Relaxed structures from a DFT study of Gd on Al's site in Al7BN8 (Cm)

They can include metastable forms and reference structures, such as a clean host or a free molecule. Learned potentials proposed many of the starting structures, and made any amorphous part.

A periodic cell (Al41B6GdN48, charge +1, atomic moments summing to 0.8 μB), relaxed in r2SCAN with forces of up to 0.30 eV/Å left:
96
Lattice="9.7657 0 0.0055 4.8829 -9.1373 0.0027 -0.0177 0 -10.5579" pbc="T T T"
N 7.835 -9.134 -10.509
Al 5.004 -6.101 -10.535
N 12.904 -6.071 -10.537
Al 9.738 -6.009 -10.53
Al 4.863 -3.102 -10.535
N 8.022 -3.064 -10.539
Al 9.886 -3.027 -10.528
Al 9.715 0 -10.539
N 5.43 -7.636 -9.612
Al 7.31 -7.64 -9.614
Al 12.328 -7.512 -9.558
Al 2.493 -4.59 -9.636
N 5.498 -4.585 -9.629
Al 7.369 -4.543 -9.633
N 10.387 -4.544 -9.621
Al 7.417 -1.622 -9.572
Al 2.44 -1.497 -9.619
N 10.322 -1.495 -9.609
N 10.455 -7.341 -9.463
N 5.554 -1.738 -9.514
Al 4.961 -4.592 -7.852
N 7.913 -7.737 -7.784
Al 4.961 -7.601 -7.819
Al 9.826 -7.576 -7.768
N 3.046 -4.693 -7.795
Al 9.844 -4.541 -7.843
N 7.93 -4.448 -7.795
Al 4.949 -1.555 -7.804
Al 9.841 -1.536 -7.82
N 3.033 -1.404 -7.787
N 12.823 -7.474 -7.734
N 7.936 -1.665 -7.748
N 5.553 -6.089 -6.975
Al 7.386 -6.082 -6.966
B 12.232 -6.071 -6.965
N 10.606 -6.046 -6.969
Al 2.503 -3.053 -6.97
N 5.72 -3.082 -6.984
B 7.346 -3.065 -6.972
N 10.435 -3.044 -6.97
N 0.83 0.001 -7.004
B 2.455 -0.003 -6.99
N 5.545 0 -7.017
Al 7.387 -0.004 -6.975
N 12.766 -6.07 -5.382
N 7.883 -3.073 -5.389
N 2.991 -0.003 -5.401
Al 4.895 -6.09 -5.265
Al 9.895 -6.05 -5.253
Al 5.013 -3.09 -5.265
Al 9.777 -3.051 -5.26
Al 0.134 -0.003 -5.255
Al 4.884 -0.006 -5.304
N 8.025 -0.004 -5.253
N 8.027 -6.091 -5.24
N 3.144 -3.052 -5.244
N 5.509 -7.593 -4.358
Al 7.378 -7.59 -4.379
N 10.398 -7.623 -4.422
Al 12.28 -7.63 -4.407
Al 2.496 -1.554 -4.382
N 5.514 -1.523 -4.428
Al 7.396 -1.515 -4.408
N 10.393 -1.548 -4.355
N 5.507 -4.602 -4.328
Al 7.386 -4.609 -4.348
Al 2.504 -4.532 -4.35
N 10.391 -4.539 -4.32
Al 9.809 -7.534 -2.694
Al 4.927 -1.616 -2.695
N 12.837 -7.734 -2.562
Al 4.983 -7.619 -2.589
Al 4.965 -4.566 -2.561
Al 9.848 -4.579 -2.554
Al 9.869 -1.526 -2.586
N 7.962 -1.417 -2.563
N 7.924 -7.507 -2.521
N 7.932 -4.704 -2.501
N 3.046 -4.445 -2.502
N 3.04 -1.639 -2.526
N 5.844 -0.015 -2.191
B 7.4 -0.01 -1.969
N 5.721 -6.094 -1.727
B 7.343 -6.083 -1.701
N 10.429 -6.128 -1.694
Al 12.28 -6.103 -1.693
B 2.461 -3.065 -1.698
N 10.604 -3.05 -1.721
N 5.548 -3.025 -1.705
Al 7.397 -3.046 -1.697
N 0.616 -0.003 -1.715
Al 2.45 -0.005 -1.7
Gd 10.072 -9.085 -0.09
N 12.666 -9.134 -0.054
N 7.87 -6.103 -0.108
N 2.988 -3.038 -0.115

A periodic cell (Al41B6GdN48, charge -2), relaxed in r2SCAN with forces of up to 0.45 eV/Å left:
96
Lattice="9.7657 0 0.0055 4.8829 -9.1373 0.0027 -0.0177 0 -10.5579" pbc="T T T"
Al 4.938 -6.083 -10.541
Al 9.723 -6.057 -10.503
N 12.836 -6.108 -10.541
Al 4.905 -3.078 -10.544
N 8.04 -3.065 -10.511
Al 9.9 -3.055 -10.525
Al 2.544 -1.648 -9.741
N 5.209 -7.654 -9.613
Gd 7.432 -7.674 -9.554
N 10.32 -7.64 -9.621
Al 12.252 -7.609 -9.625
Al 2.5 -4.622 -9.629
N 5.514 -4.577 -9.625
Al 7.461 -4.622 -9.562
N 10.413 -4.564 -9.621
N 5.585 -1.599 -9.645
Al 7.423 -1.585 -9.612
N 10.411 -1.49 -9.644
N 3.162 -1.833 -8.052
Al 9.742 -4.629 -7.876
Al 4.949 -1.567 -7.898
Al 4.864 -7.58 -7.816
Al 9.795 -7.573 -7.788
N 3.058 -4.812 -7.781
Al 4.985 -4.569 -7.845
N 7.98 -1.552 -7.786
Al 9.907 -1.533 -7.837
N 12.746 -7.502 -7.749
N 7.876 -4.206 -7.676
N 7.954 -7.9 -7.382
Al 7.49 -6.015 -7.089
N 5.588 -6.097 -7.006
N 10.623 -6.086 -6.959
B 12.225 -6.112 -6.987
Al 2.504 -3.16 -7.036
N 10.423 -3.085 -6.995
N 5.72 -3.019 -6.979
N 5.511 -0.033 -6.994
Al 7.346 0 -6.959
N 5.704 -9.098 -6.921
B 7.341 -2.981 -6.942
B 7.214 -8.853 -6.629
N 12.779 -6.11 -5.372
N 7.865 -2.982 -5.352
Al 4.912 -6.087 -5.287
N 8.013 -6.051 -5.257
N 3.119 -3.069 -5.283
Al 9.756 -3.057 -5.286
Al 4.991 -3.03 -5.266
N 2.928 -0.03 -5.252
Al 4.852 -0.001 -5.28
N 12.869 -9.129 -5.218
Al 9.881 -6.083 -5.242
Al 0.076 -0.003 -5.198
N 10.369 -7.638 -4.351
Al 2.501 -4.562 -4.385
N 5.492 -4.578 -4.371
Al 7.369 -4.554 -4.409
Al 2.458 -1.618 -4.358
N 5.498 -7.583 -4.342
Al 12.25 -7.633 -4.347
Al 7.38 -7.533 -4.331
N 10.391 -4.544 -4.347
N 10.353 -1.562 -4.341
N 5.475 -1.492 -4.346
Al 7.356 -1.479 -4.328
Al 4.962 -7.622 -2.567
Al 9.834 -7.612 -2.563
N 7.912 -4.651 -2.606
Al 4.953 -4.562 -2.594
Al 9.825 -4.593 -2.576
N 3.042 -4.484 -2.557
N 3.03 -1.728 -2.57
Al 4.942 -1.554 -2.572
Al 9.841 -1.535 -2.56
N 12.815 -7.749 -2.515
N 7.929 -7.523 -2.542
N 7.931 -1.404 -2.499
B 7.354 -6.008 -1.763
Al 2.527 -0.066 -1.762
N 5.737 -0.015 -1.771
N 5.684 -6.082 -1.748
N 10.423 -6.101 -1.704
Al 12.253 -6.106 -1.706
B 2.483 -3.114 -1.742
N 5.558 -3.06 -1.719
Al 7.401 -3.067 -1.676
N 10.59 -3.068 -1.735
N 0.674 -0.008 -1.711
B 7.344 -0.028 -1.724
N 7.903 -5.92 -0.37
N 3.017 -3.163 -0.22
N 3.299 -0.269 -0.142
N 7.84 -0.029 -0.14
Al 5.114 -0.083 -0.003
Al 9.72 -0.029 -0.002

A periodic cell (Al41B6GdN48, charge -2), relaxed in r2SCAN with forces of up to 0.23 eV/Å left:
96
Lattice="9.7657 0 0.0055 4.8829 -9.1373 0.0027 -0.0177 0 -10.5579" pbc="T T T"
Al 4.907 -6.074 -10.533
N 12.807 -6.045 -10.523
Al 4.798 -3.055 -10.495
N 8.04 -3.015 -10.526
Al 9.927 -3.04 -10.543
Gd 7.421 -7.768 -9.566
N 5.191 -7.644 -9.621
N 10.284 -7.606 -9.616
Al 12.246 -7.568 -9.627
N 5.501 -4.577 -9.638
N 10.384 -4.577 -9.619
Al 2.531 -4.479 -9.566
Al 7.376 -4.5 -9.646
Al 2.585 -1.743 -9.583
N 5.55 -1.571 -9.614
Al 7.39 -1.564 -9.608
N 10.414 -1.486 -9.641
Al 4.865 -4.53 -7.878
Al 4.86 -1.573 -7.877
Al 4.832 -7.573 -7.811
Al 9.882 -7.647 -7.759
N 12.709 -7.56 -7.76
Al 9.865 -4.559 -7.844
N 7.936 -4.442 -7.785
N 7.963 -1.66 -7.782
Al 9.902 -1.502 -7.848
N 2.985 -4.911 -7.705
N 2.98 -1.138 -7.693
N 8.024 -7.669 -7.45
Al 2.579 -3.04 -7.203
N 5.665 -9.059 -6.984
N 5.519 -6.062 -6.993
N 10.567 -6.103 -6.965
B 12.194 -6.148 -6.95
N 5.742 -3.055 -7.001
B 7.351 -3.046 -6.995
N 10.464 -3.036 -7.013
N 5.539 -0.073 -6.966
Al 7.367 -0.065 -6.953
B 7.386 -9.034 -6.872
Al 7.366 -6.028 -6.89
N 12.744 -6.145 -5.355
N 3.137 -3.058 -5.366
N 7.884 -3.042 -5.394
N 7.854 -9.123 -5.28
Al 4.871 -6.088 -5.266
Al 5.002 -3.047 -5.277
Al 9.786 -3.044 -5.31
Al 4.867 -0.02 -5.255
Al 4.998 -9.12 -5.243
N 7.993 -6.055 -5.162
Al 9.863 -6.099 -5.232
N 8.006 -0.01 -5.223
N 5.488 -4.581 -4.351
Al 2.498 -4.546 -4.449
N 10.382 -4.541 -4.378
Al 2.483 -1.594 -4.439
Al 7.379 -1.505 -4.356
N 10.368 -1.547 -4.374
Al 12.25 -7.66 -4.334
N 5.49 -7.579 -4.327
Al 7.371 -7.57 -4.305
N 10.367 -7.648 -4.34
Al 7.359 -4.557 -4.345
N 5.505 -1.52 -4.346
Al 4.963 -7.623 -2.551
Al 9.826 -7.614 -2.563
Al 9.826 -4.575 -2.605
N 3.035 -4.484 -2.621
Al 4.942 -4.546 -2.575
N 3.027 -1.707 -2.64
Al 4.935 -1.56 -2.578
Al 9.839 -1.522 -2.594
N 12.81 -7.747 -2.494
N 7.916 -7.512 -2.472
N 7.911 -4.649 -2.54
N 7.927 -1.398 -2.518
B 2.462 -3.095 -1.817
N 10.562 -3.057 -1.78
N 5.727 -0.01 -1.771
N 5.694 -6.078 -1.717
N 10.426 -6.088 -1.743
Al 12.261 -6.071 -1.71
B 7.351 -6.026 -1.7
N 5.535 -3.046 -1.68
Al 7.379 -3.029 -1.676
Al 2.52 -0.112 -1.746
N 0.669 -0.015 -1.706
B 7.336 -0.006 -1.731
N 2.949 -3.137 -0.357
N 7.934 -5.922 -0.231
N 3.284 -0.34 -0.117
N 7.814 -0.011 -0.127
Al 9.812 -6.045 -0.01
Al 5.1 -0.076 -0.005
Al 9.703 -0.036 -0.001

A periodic cell (Al41B6GdN48, charge -3, atomic moments summing to 0.4 μB), relaxed in r2SCAN with forces of up to 0.25 eV/Å left:
96
Lattice="9.7657 0 0.0055 4.8829 -9.1373 0.0027 -0.0177 0 -10.5579" pbc="T T T"
Al 4.897 -6.087 -10.527
N 12.796 -6.047 -10.507
Al 4.819 -3.066 -10.519
Al 9.919 -3.049 -10.547
Al 7.375 -4.515 -9.677
N 5.178 -7.651 -9.605
N 10.285 -7.614 -9.597
Al 12.245 -7.569 -9.603
N 5.495 -4.585 -9.643
N 10.383 -4.583 -9.617
Al 2.532 -4.475 -9.558
Al 2.587 -1.767 -9.58
N 5.544 -1.581 -9.621
Al 7.388 -1.573 -9.644
N 10.415 -1.494 -9.642
Gd 7.404 -7.811 -9.518
Al 4.868 -4.543 -7.879
Al 4.864 -1.571 -7.878
Al 9.896 -1.508 -7.85
Al 4.824 -7.577 -7.795
Al 9.862 -4.56 -7.843
N 7.933 -4.459 -7.827
N 7.961 -1.655 -7.828
Al 9.887 -7.648 -7.742
N 12.705 -7.564 -7.732
N 2.99 -4.917 -7.697
N 2.985 -1.129 -7.688
N 8.037 -7.658 -7.415
Al 2.576 -3.041 -7.202
N 5.668 -9.063 -6.979
N 5.525 -6.068 -6.988
N 10.568 -6.102 -6.954
N 5.724 -3.06 -7.026
B 7.356 -3.057 -7.041
N 10.461 -3.038 -7.005
N 5.545 -0.08 -6.96
B 12.201 -6.153 -6.934
Al 7.374 -6.01 -6.869
Al 7.373 -0.091 -6.939
B 7.395 -9.034 -6.85
N 7.874 -3.05 -5.535
N 3.143 -3.063 -5.365
N 7.861 -9.125 -5.27
N 12.754 -6.157 -5.348
Al 4.886 -6.088 -5.253
Al 5.018 -3.053 -5.281
Al 9.76 -3.048 -5.291
Al 4.993 -9.127 -5.236
Al 9.855 -6.099 -5.222
Al 4.88 -0.031 -5.243
N 8.002 -0.048 -5.201
N 7.988 -6.023 -5.134
Al 2.503 -4.553 -4.443
N 10.39 -4.55 -4.372
Al 2.488 -1.599 -4.429
N 10.378 -1.545 -4.375
Al 12.252 -7.68 -4.322
N 5.49 -7.587 -4.32
Al 7.374 -7.561 -4.293
N 10.366 -7.65 -4.334
N 5.502 -4.582 -4.35
Al 7.399 -4.475 -4.29
Al 7.42 -1.6 -4.303
N 5.521 -1.53 -4.346
Al 9.818 -7.613 -2.554
Al 4.961 -4.56 -2.573
Al 9.788 -4.561 -2.604
N 3.045 -4.486 -2.616
N 3.04 -1.72 -2.634
Al 4.956 -1.562 -2.579
Al 9.802 -1.549 -2.6
N 12.805 -7.713 -2.485
Al 4.954 -7.637 -2.542
N 7.914 -7.56 -2.465
N 7.888 -4.798 -2.466
N 7.912 -1.275 -2.446
N 10.596 -9.133 -1.753
B 2.476 -3.103 -1.819
N 10.578 -3.063 -1.77
Al 7.419 -3.038 -1.787
B 12.219 -9.113 -1.705
N 5.679 -6.107 -1.699
B 7.351 -6.078 -1.672
N 10.415 -6.081 -1.733
Al 12.251 -6.057 -1.701
N 5.556 -3.054 -1.693
Al 2.515 -0.136 -1.74
N 0.662 -0.034 -1.703
N 2.968 -3.146 -0.359
N 7.919 -5.986 -0.184
N 12.69 -9.127 -0.097
N 3.278 -0.354 -0.106
Al 9.8 -6.06 0.002
N 8.051 -3.027 -0.018
Al 5.092 -0.076 0.002
Al 9.694 -0.042 0.002

A periodic cell (Al41B6GdN48, charge -1, atomic moments summing to 0.5 μB), relaxed in r2SCAN with forces of up to 0.32 eV/Å left:
96
Lattice="9.7657 0 0.0055 4.8829 -9.1373 0.0027 -0.0177 0 -10.5579" pbc="T T T"
Al 4.889 -3.067 -10.553
Al 4.931 -6.081 -10.542
Al 9.75 -6.059 -10.544
N 12.827 -6.109 -10.543
Al 9.898 -3.053 -10.531
N 8.035 -3.045 -10.522
Al 2.537 -1.649 -9.738
N 5.209 -7.648 -9.612
N 10.3 -7.627 -9.615
Al 12.246 -7.608 -9.631
Al 2.491 -4.622 -9.637
N 5.5 -4.569 -9.629
Al 7.415 -4.562 -9.612
N 10.393 -4.577 -9.618
N 5.584 -1.597 -9.647
Al 7.422 -1.569 -9.621
N 10.407 -1.49 -9.645
Gd 7.438 -7.664 -9.546
N 3.164 -1.812 -8.047
Al 4.961 -4.582 -7.852
Al 9.8 -4.585 -7.858
Al 4.96 -1.587 -7.9
Al 4.85 -7.582 -7.815
Al 9.848 -7.623 -7.772
N 12.727 -7.515 -7.753
N 3.039 -4.808 -7.786
N 7.986 -1.597 -7.79
Al 9.92 -1.522 -7.84
N 7.908 -4.314 -7.726
N 7.986 -7.823 -7.374
N 5.564 -6.1 -6.994
N 10.593 -6.088 -6.974
B 12.215 -6.114 -6.987
Al 7.432 -6.024 -6.988
Al 2.514 -3.146 -7.031
N 5.738 -3.055 -6.996
N 10.434 -3.068 -6.989
B 7.352 -3.027 -6.963
N 5.523 -0.063 -6.986
Al 7.359 -0.032 -6.96
N 5.722 -9.081 -6.929
B 7.229 -8.824 -6.628
N 12.761 -6.112 -5.382
N 7.87 -3.013 -5.374
Al 4.891 -6.09 -5.273
N 3.129 -3.069 -5.287
Al 9.761 -3.054 -5.281
Al 5.002 -3.039 -5.27
N 2.941 -0.014 -5.256
Al 4.863 -0.013 -5.27
N 8.004 -6.052 -5.219
Al 9.876 -6.087 -5.237
Al 0.088 -0.001 -5.196
N 7.997 0.001 -5.23
N 10.368 -7.643 -4.357
Al 12.25 -7.643 -4.353
Al 2.501 -4.558 -4.387
N 5.489 -4.583 -4.366
Al 7.364 -4.555 -4.378
N 10.39 -4.544 -4.355
Al 2.465 -1.617 -4.365
N 5.486 -1.504 -4.35
N 5.495 -7.582 -4.333
Al 7.374 -7.533 -4.3
N 10.36 -1.561 -4.345
Al 7.366 -1.491 -4.344
Al 4.961 -7.623 -2.558
Al 9.835 -7.615 -2.57
Al 4.951 -4.556 -2.59
N 7.916 -4.645 -2.581
Al 9.829 -4.586 -2.584
N 3.041 -4.481 -2.559
N 3.031 -1.722 -2.572
Al 4.942 -1.553 -2.578
Al 9.842 -1.532 -2.564
N 12.813 -7.749 -2.52
N 7.929 -7.511 -2.513
N 7.932 -1.399 -2.512
B 7.351 -6.006 -1.75
Al 2.524 -0.067 -1.758
N 5.735 -0.013 -1.775
N 5.689 -6.077 -1.737
N 10.426 -6.099 -1.721
Al 12.257 -6.105 -1.715
B 2.477 -3.113 -1.747
N 5.555 -3.054 -1.719
N 10.59 -3.067 -1.737
Al 7.396 -3.044 -1.686
N 0.674 -0.01 -1.709
B 7.342 -0.02 -1.734
N 7.916 -5.903 -0.328
N 3.005 -3.16 -0.217
N 3.291 -0.268 -0.134
N 7.836 -0.019 -0.141
Al 5.113 -0.082 -0.008
Al 9.717 -0.025 -0.004

A periodic cell (Al41B6GdN48, charge +4), relaxed in r2SCAN with forces of up to 0.44 eV/Å left:
96
Lattice="9.7657 0 0.0055 4.8829 -9.1373 0.0027 -0.0177 0 -10.5579" pbc="T T T"
Al 9.993 -6.16 -10.501
N 8.016 -3.076 -10.546
Al 2.503 -1.707 -9.808
N 10.538 -7.691 -9.703
Al 12.401 -7.654 -9.735
Al 2.528 -4.657 -9.657
N 5.536 -4.598 -9.651
Al 7.341 -1.557 -9.673
N 10.414 -1.504 -9.652
N 5.225 -7.686 -9.601
N 10.406 -4.58 -9.605
N 5.461 -1.607 -9.636
N 8.35 -6.029 -9.485
Al 7.352 -4.365 -9.458
Gd 7.216 -8.322 -8.907
N 8.466 -6.57 -8.31
Al 10.283 -7.485 -7.925
Al 4.951 -4.545 -7.873
Al 4.946 -1.491 -7.862
Al 9.779 -1.544 -7.897
Al 4.756 -7.543 -7.805
N 12.668 -7.455 -7.775
N 3.061 -4.691 -7.818
Al 9.824 -4.459 -7.829
N 7.887 -1.545 -7.824
N 2.974 -1.364 -7.77
N 7.903 -4.144 -7.688
N 10.336 -9.067 -7.028
Al 12.205 -9.13 -6.957
N 5.573 -6.098 -7.037
N 10.624 -5.95 -6.972
B 12.233 -6.011 -6.961
Al 2.482 -3.11 -6.969
N 5.668 -2.998 -7.01
N 10.425 -2.978 -6.977
B 7.322 -2.919 -6.95
N 0.849 -0.025 -7.009
Al 7.363 -5.729 -6.934
B 2.265 -0.502 -6.674
N 12.744 -6.081 -5.419
N 7.84 -2.985 -5.374
N 2.93 -0.086 -5.408
N 12.855 -9.13 -5.258
Al 4.876 -6.082 -5.285
N 7.997 -6.089 -5.294
Al 9.87 -6.076 -5.25
N 3.11 -3.064 -5.262
Al 4.982 -3.034 -5.259
Al 9.737 -3.025 -5.262
Al 4.86 -0.005 -5.291
Al 0.055 -0.011 -5.217
Al 7.326 -7.603 -4.461
N 5.469 -7.594 -4.392
N 10.331 -7.634 -4.385
Al 12.221 -7.637 -4.381
Al 2.458 -4.552 -4.384
N 5.492 -4.591 -4.386
Al 7.363 -4.555 -4.404
N 10.341 -4.537 -4.356
N 5.458 -1.487 -4.374
N 10.364 -1.542 -4.353
Al 2.46 -1.643 -4.297
Al 7.335 -1.475 -4.344
N 12.775 -7.761 -2.551
Al 4.909 -7.677 -2.617
Al 9.826 -7.623 -2.601
N 7.875 -7.473 -2.592
N 7.88 -4.779 -2.554
Al 4.917 -4.551 -2.619
Al 9.825 -4.608 -2.583
N 3.012 -4.473 -2.563
Al 4.934 -1.558 -2.595
Al 9.816 -1.541 -2.585
N 3.022 -1.695 -2.517
N 7.904 -1.434 -2.533
B 7.199 -6.129 -2.23
N 5.744 -6.124 -1.805
B 2.448 -3.111 -1.769
B 7.321 -0.052 -1.76
N 5.69 -0.024 -1.79
N 10.382 -6.116 -1.705
Al 12.25 -6.116 -1.746
N 5.539 -3.075 -1.743
Al 7.364 -3.078 -1.715
N 10.574 -3.078 -1.747
N 0.65 -0.017 -1.744
Al 2.479 -0.025 -1.727
N 3.018 -3.183 -0.181
N 7.858 -0.083 -0.196
Al 9.716 -0.062 -0.062
Al 5.028 -6.119 -0.018
N 12.92 -6.107 -0.036
Al 4.911 -3.102 -0.034
Al 9.904 -3.073 -0.004
N 3.203 -0.163 -0.048
Al 5.076 -0.062 -0.033

A periodic cell (Al41B6GdN48, charge +4, atomic moments summing to 1.4 μB), relaxed in r2SCAN with forces of up to 0.37 eV/Å left:
96
Lattice="9.7657 0 0.0055 4.8829 -9.1373 0.0027 -0.0177 0 -10.5579" pbc="T T T"
N 8.022 -3.083 -10.55
Al 9.978 -6.12 -10.475
Al 2.513 -1.699 -9.799
N 10.531 -7.663 -9.692
Al 12.423 -7.648 -9.746
Al 2.522 -4.644 -9.652
N 5.528 -4.596 -9.657
Al 7.34 -1.565 -9.671
N 10.418 -1.492 -9.654
N 5.154 -7.703 -9.601
N 8.168 -6.155 -9.586
N 10.419 -4.572 -9.598
N 5.465 -1.602 -9.633
Al 7.342 -4.371 -9.479
Gd 7.185 -8.267 -8.948
N 8.465 -6.529 -8.367
Al 10.422 -7.469 -7.895
Al 4.954 -4.546 -7.876
Al 9.79 -1.554 -7.896
Al 4.948 -1.483 -7.861
Al 4.724 -7.549 -7.798
N 12.637 -7.472 -7.766
N 3.073 -4.687 -7.806
Al 9.835 -4.493 -7.836
N 7.897 -1.569 -7.824
N 2.978 -1.353 -7.774
N 7.904 -4.17 -7.708
N 10.348 -9.065 -7.022
N 5.571 -6.109 -7.041
Al 2.484 -3.102 -6.972
N 5.675 -3.001 -7.013
N 10.426 -2.995 -6.984
B 7.326 -2.936 -6.956
N 0.849 -0.02 -7.017
B 12.234 -5.981 -6.92
N 10.659 -5.939 -6.942
Al 7.351 -5.734 -6.921
Al 7.331 -0.026 -6.947
B 2.276 -0.483 -6.695
N 12.762 -6.077 -5.399
N 7.845 -2.996 -5.381
N 2.931 -0.083 -5.421
N 12.864 -9.134 -5.25
Al 4.881 -6.084 -5.276
N 8.003 -6.094 -5.298
N 3.114 -3.061 -5.265
Al 4.986 -3.036 -5.261
Al 9.744 -3.03 -5.268
Al 4.863 -0.004 -5.289
Al 9.879 -6.074 -5.244
Al 0.065 -0.013 -5.222
Al 7.331 -7.61 -4.458
N 5.475 -7.597 -4.391
N 10.332 -7.634 -4.377
Al 12.224 -7.639 -4.375
N 5.502 -4.591 -4.386
Al 7.37 -4.556 -4.399
Al 2.467 -4.544 -4.375
N 5.461 -1.489 -4.374
N 10.366 -1.544 -4.356
N 10.348 -4.536 -4.349
Al 2.463 -1.638 -4.304
Al 7.338 -1.482 -4.345
Al 4.91 -7.675 -2.615
Al 9.825 -7.617 -2.592
N 7.872 -7.469 -2.591
N 7.88 -4.784 -2.553
Al 4.922 -4.551 -2.618
Al 9.828 -4.607 -2.579
N 3.017 -4.47 -2.555
Al 4.934 -1.554 -2.593
Al 9.819 -1.544 -2.586
N 12.776 -7.757 -2.547
N 3.021 -1.691 -2.523
N 7.905 -1.438 -2.534
B 7.199 -6.129 -2.227
N 5.747 -6.124 -1.802
B 2.451 -3.105 -1.767
B 7.309 -0.054 -1.764
N 5.687 -0.019 -1.783
N 10.371 -6.111 -1.686
Al 12.243 -6.111 -1.742
N 5.538 -3.072 -1.743
Al 7.362 -3.079 -1.717
N 10.575 -3.077 -1.742
N 0.649 -0.018 -1.744
Al 2.48 -0.026 -1.723
N 3.022 -3.173 -0.179
N 7.835 -0.092 -0.202
Al 9.689 -0.076 -0.074
Al 5.021 -6.123 -0.018
N 12.915 -6.09 -0.037
Al 4.906 -3.09 -0.035
Al 9.916 -3.073 0.006
N 3.209 -0.163 -0.049
Al 5.076 -0.049 -0.02
